First-principles data

Calculations on H at the Σ17 (410)[001] symmetric tilt grain boundary in fcc Cu (interstitially segregated, 1.26 solute atoms per square nanometre) with r2SCAN + Landauer transport (remark: this method missed its lab check on pure metals' clean boundaries; may not be converged) yield an increase in resistance-area product over the clean boundary of 0.022 fΩ m², an area-specific resistance of 0.151 fΩ m², a R̄ of 14.7 % and an areal Landauer conductance of 0.9688 ×10¹⁵ S/m².
Calculations on Sn segregated to the Σ3 (112)[1-10] coherent twin STGB in body-centred cubic Mo (dopant on Mo site, 8.22 dopant atoms/nm²) with PBEsol + Landauer transport (remark: the same calculation in r2SCAN missed its lab check on pure metals' clean boundaries; the solute changed the boundary's structure; may not be converged) yield an increase in resistance-area product over the clean boundary of 0.501 fΩ m², an area-specific resistance of 1.15 fΩ m², a R̄ of 58.8 % and an areal Landauer conductance of 0.5114 ×10¹⁵ S/m².
With r2SCAN + Landauer transport, we obtain for Ta solute at the (11-23)[1-100] STGB in hcp Ru (dopant on Ru site, 1.21 dopant atoms/nm²) (remark: this method missed its lab check on pure metals' clean boundaries; may not be converged) an increase in resistance-area product over the clean boundary of 0.006 fΩ m², an area-specific resistance of 0.655 fΩ m², a R̄ of 53.3 % and an areal Landauer conductance of 0.8136 ×10¹⁵ S/m².